Calculated properties

Al3GeLiSb2 [Imm2], temperature: 300, carriers: holes, doping: 19 by DFT-r2SCAN -> AMSET peak σS² along the most favorable axis divided by σS² along the least favorable axis at equal p-type doping and 300 K 1.3, ZT_max (p-type, T = 300 K, κph assumed) 0.37, deformation potential constant for holes 3.1 eV, ε∞ (AMSET input) 11.6, static dielectric constant εs (AMSET input) 13.7
lithium aluminum tin antimonide (LiAl3SnSb2) [Imm2], temperature: 300, carriers: holes, doping: 19 by DFT-r2SCAN -> AMSET peak σS² along the most favorable axis divided by σS² along the least favorable axis at equal p-type doping and 300 K 1.2, ZT_max (p-type, T = 300 K, κph assumed) 0.53, deformation potential constant for holes 2.8 eV, ε∞ (AMSET input) 12.3, static dielectric constant εs (AMSET input) 14.4
SnS [P213], temperature: 300, carriers: holes, doping: 19 by DFT-r2SCAN -> AMSET peak σS² along the most favorable axis divided by σS² along the least favorable axis at equal p-type doping and 300 K 1.0, ZT_max (p-type, T = 300 K, κph assumed) 0.39, deformation potential constant for holes 1.4 eV, ε∞ (AMSET input) 10.4
AgAs2GaP2Si2 [C2], temperature: 300, carriers: holes, doping: 19 by DFT-r2SCAN -> AMSET peak σS² along the most favorable axis divided by σS² along the least favorable axis at equal p-type doping and 300 K 4.1, ZT_max (p-type, T = 300 K, κph assumed) 0.60, deformation potential constant for holes 2.0 eV, ε∞ (AMSET input) 12.5, static dielectric constant εs (AMSET input) 14.4, ħω_po 33 meV
MgBe3Te4 [Pm], temperature: 300, carriers: holes, doping: 19 by DFT-r2SCAN -> AMSET peak σS² along the most favorable axis divided by σS² along the least favorable axis at equal p-type doping and 300 K 1.1, ZT_max (p-type, T = 300 K, κph assumed) 0.27, deformation potential constant for holes 2.1 eV, ε∞ (AMSET input) 6.4